Computed values

GaAlSbAs (space group Pm), 1 + 1 superlattice / PBEsol (remark: doubtful: it includes the strain energy of another functional's geometry) / formation energy per atom -0.21 eV atom⁻¹